Calculated properties

[LAK on r2SCAN geometries] amorphous mixed oxide of indium, gallium and zinc in the atomic proportions 1:1:4, Zn atom (with a share of the trapped electrons; neighbours O at 1.96 and 1.97 Å; nearest metal Zn at 2.42 Å; 1.66 Å from the defect) at an O vacancy with one H 4.2 Å away (charge -1; as H on metal; the missing O was bonded to 4 Zn; the metals nearest to the vacant site are Zn at 1.5 Å, Zn at 1.7 Å, In at 2.1 Å, Zn at 2.7 Å and Zn at 3.3 Å) (remark: such values missed their lab check; a learned potential made the glass; it may ionize in a larger cell; metals trap two of the electrons, and in HSE06 such forms are almost never as stable as charge +1): zinc-67 quadrupolar coupling C_Q = 38.8 MHz, quadrupolar asymmetry = 0.33
[HSE06 on r2SCAN geometries] amorphous Ga-Zn oxide (Ga:Zn = 1:2), Zn atom (bonded to 4 O; 2.46 Å from the defect) at interstitial H (charge -1; as a hydroxyl; nearest metals Zn at 2.5 Å, Ga at 2.5 Å, Zn at 2.6 Å, Ga at 2.7 Å and Zn at 2.8 Å) (remark: such values missed their lab check; a learned potential made the glass; it may ionize in a larger cell; metals trap two of the electrons, and in HSE06 such forms are almost never as stable as charge +1): zinc-67 quadrupolar coupling C_Q = -19.5 MHz
[r2SCAN meta-GGA] amorphous In-Ga-Zn oxide (In:Ga:Zn = 1:3:6), Zn atom (bonded to 4 O; to 5 O without the defect; 2.53 Å from the defect) at an O vacancy (charge +2; the missing O was bonded to 1 Ga and 3 Zn; nearest metals Zn at 2.3 Å, Zn at 2.5 Å, Zn at 2.6 Å, Ga at 2.8 Å and Zn at 3.2 Å) (remark: such values missed their lab check; a learned potential made the glass; includes a lasting rearrangement of the glass): zinc-67 quadrupolar coupling C_Q = -14.9 MHz, quadrupolar asymmetry = 0.78
[r2SCAN meta-GGA] indium zinc oxide (amorphous, 1 In per 1 Zn), Zn atom (bonded to 4 O at 1.91 to 2.05 Å), defect-free, quenched sample 7 (remark: such values missed their lab check; a learned potential made the glass): zinc-67 quadrupolar coupling C_Q = 26.2 MHz, quadrupolar asymmetry = 0.71
[LAK on r2SCAN geometries] amorphous mixed oxide of indium, gallium and zinc in the atomic proportions 1:3:2, Zn atom (bonded to 4 O and 1 H; to 4 O without the defect; 2.08 Å from the defect) at an O vacancy with one H 3.6 Å away (charge -1; as H on metal; the missing O was bonded to 1 Ga and 3 Zn; the metals nearest to the vacant site are Zn at 1.2 Å, Ga at 1.6 Å, Zn at 2.4 Å, Ga at 3.0 Å and Ga at 3.5 Å) (remark: such values missed their lab check; a learned potential made the glass; metals trap two of the electrons, and in HSE06 such forms are almost never as stable as charge +1): zinc-67 quadrupolar coupling C_Q = 28.1 MHz
[HSE06 on r2SCAN geometries] indium zinc oxide (amorphous, 1 In per 2 Zn), Zn atom (bonded to 4 O at 1.88 to 2.28 Å), defect-free, quenched sample 6 (remark: such values missed their lab check; a learned potential made the glass): zinc-67 quadrupolar coupling C_Q = 33.8 MHz
[r2SCAN meta-GGA] gallium zinc oxide (amorphous, 1 Ga per 1 Zn), Zn atom (bonded to 4 O; 3.51 Å from the defect) at an O vacancy holding two H (charge 0; as two H on metals; the missing O was bonded to 2 Ga and 1 Zn; nearest metals Ga at 1.8 Å, Ga at 1.9 Å, Zn at 2.4 Å, Zn at 2.6 Å and Ga at 3.4 Å) (remark: such values missed their lab check; a learned potential made the glass; includes a lasting rearrangement of the glass): zinc-67 quadrupolar coupling C_Q = -16.6 MHz, quadrupolar asymmetry = 0.54
[LAK on r2SCAN geometries] amorphous In-Ga-Zn oxide (In:Ga:Zn = 2:1:3), Zn atom (bonded to 4 O; 3.80 Å from the defect) at two interstitial H from a split H2 (charge 0; as one H on metal and a hydroxyl; the metals nearest to either H are Zn at 1.7 Å, Zn at 1.8 Å, Zn at 2.2 Å, In at 2.6 Å and In at 2.8 Å) (remark: such values missed their lab check; a learned potential made the glass): zinc-67 quadrupolar coupling C_Q = 24.1 MHz
[LAK on r2SCAN geometries] amorphous Ga-Zn oxide (Ga:Zn = 1:5), Zn atom (bonded to 4 O; 3.00 Å from the defect) at an O vacancy (charge +2; the missing O was bonded to 4 Zn; nearest metals Zn at 2.1 Å, Zn at 2.4 Å, Zn at 2.5 Å, Zn at 2.5 Å and Zn at 3.0 Å) (remark: such values missed their lab check; a learned potential made the glass): zinc-67 quadrupolar coupling C_Q = 25.5 MHz
[LAK on r2SCAN geometries] amorphous mixed oxide of indium, gallium and zinc in the atomic proportions 1:4:1, Zn atom (neighbours O at 1.91, 2.23 and 2.26 Å; H at 1.73 Å; nearest metal Ga at 2.91 Å; 1.73 Å from the defect) at an O vacancy holding two H (charge 0; as two H on metals; the missing O was bonded to 1 In, 1 Ga and 1 Zn; nearest metals Zn at 2.1 Å, Ga at 2.2 Å, In at 2.6 Å, Ga at 2.8 Å and Zn at 3.1 Å) (remark: such values missed their lab check; a learned potential made the glass): zinc-67 quadrupolar coupling C_Q = -35.2 MHz, quadrupolar asymmetry = 0.88
[HSE06 on r2SCAN geometries] amorphous mixed oxide of indium, gallium and zinc in the atomic proportions 2:3:1, Zn atom (neighbours O at 1.96, 1.97 and 2.06 Å; H at 1.82 Å; nearest metal Ga at 2.97 Å; 1.82 Å from the defect) at an O vacancy with one H 2.5 Å away (charge -1; as H on metal; the missing O was bonded to 2 In, 1 Ga and 1 Zn; the metals nearest to the vacant site are In at 1.6 Å, Ga at 1.7 Å, Zn at 2.3 Å, In at 2.6 Å and In at 3.5 Å) (remark: such values missed their lab check; a learned potential made the glass; metals trap two of the electrons, and in HSE06 such forms are almost never as stable as charge +1): zinc-67 quadrupolar coupling C_Q = 49.1 MHz, quadrupolar asymmetry = 0.43
[LAK on r2SCAN geometries] amorphous mixed oxide of indium, gallium and zinc in the atomic proportions 2:1:2, Zn atom (bonded to 4 O; 3.33 Å from the defect) at an O vacancy holding one H (charge +1; as H on metal; the missing O was bonded to 1 In, 1 Ga and 1 Zn; nearest metals Ga at 1.7 Å, In at 2.3 Å, Zn at 2.4 Å, In at 3.3 Å and Zn at 3.3 Å) (remark: such values missed their lab check; a learned potential made the glass; the sign means little, as η is near 1): zinc-67 quadrupolar coupling C_Q = 10.7 MHz